{"formula": "Cd3Hg2S3Te2", "sg": "I-4m2", "xc": "Stillinger-Weber (force field)", "lowest optical phonon at the zone centre (negative if imaginary) [cm⁻¹]": 41.46}
{"formula": "LiHfNO", "sg": "Pmmn", "xc": "GGA-PBEsol", "lowest optical phonon at the zone centre (negative if imaginary) [cm⁻¹]": 103.2}
{"formula": "TaCo₆Ag₅", "sg": "Cmmm", "xc": "PET-OMat-S (machine-learned potential)", "lowest optical phonon at the zone centre (negative if imaginary) [cm⁻¹]": 38.98}
{"formula": "antiperovskite Ba₃SnO", "sg": "Pm3̄m", "case": "+3% uniaxial deformation along [001]", "xc": "r²SCAN", "lowest optical phonon at the zone centre (negative if imaginary) [cm⁻¹]": 39.88}
{"formula": "CaYZn₂Ga₄", "sg": "Amm2", "xc": "PET-MAD-S 1.6 (machine-learned potential)", "lowest optical phonon at the zone centre (negative if imaginary) [cm⁻¹]": 83.85}
{"formula": "RaCaScNbO6", "sg": "F-43m", "xc": "PET-MAD-S 1.6 (machine-learned potential)", "lowest optical phonon at the zone centre (negative if imaginary) [cm⁻¹]": -160.5}
{"formula": "ZnTiN2", "sg": "I41/amd", "xc": "PET-MAD-S 1.6 (machine-learned potential)", "lowest optical phonon at the zone centre (negative if imaginary) [cm⁻¹]": -123.3}
{"formula": "Ti3MoNi4", "sg": "R-3m", "xc": "MACE-MPA-0 (machine-learned potential)", "lowest optical phonon at the zone centre (negative if imaginary) [cm⁻¹]": 83.49}
{"formula": "Mg₂PdAl", "sg": "P4/mmm", "xc": "SevenNet-0 (machine-learned potential)", "lowest optical phonon at the zone centre (negative if imaginary) [cm⁻¹]": 101.8}
{"formula": "CClN", "sg": "Pmmn", "case": "under 1.5 GPa pressure", "xc": "r²SCAN+D3(BJ)", "lowest optical phonon at the zone centre (negative if imaginary) [cm⁻¹]": 84.70}
{"formula": "C4H5N3O5", "sg": "P-1", "xc": "HSE06+D3(BJ)", "lowest optical phonon at the zone centre (negative if imaginary) [cm⁻¹]": 62.54}
{"formula": "C₄Cl₃CoO₄Ge", "sg": "R3", "case": "under 0.5 GPa pressure", "xc": "r²SCAN+D3(BJ)", "lowest optical phonon at the zone centre (negative if imaginary) [cm⁻¹]": 61.42}
{"formula": "Ca₂PbBr₆", "sg": "P3̄1m", "xc": "vdW-DF3-opt2", "lowest optical phonon at the zone centre (negative if imaginary) [cm⁻¹]": 15.59}
{"formula": "Ni₃AuCu₂In₂", "sg": "Amm2", "xc": "MACE-MPA-0 (machine-learned potential)", "lowest optical phonon at the zone centre (negative if imaginary) [cm⁻¹]": 59.08}
{"formula": "TaCu", "sg": "P21/m", "xc": "GGA-PBEsol", "remark": "doubtful: it relaxed to a cell whose proportions differ from the given one's by over 8%", "lowest optical phonon at the zone centre (negative if imaginary) [cm⁻¹]": 93.74}
{"formula": "LaNi₄Al₂", "sg": "I4/mmm", "xc": "MACE-MPA-0 (machine-learned potential)", "lowest optical phonon at the zone centre (negative if imaginary) [cm⁻¹]": 79.45}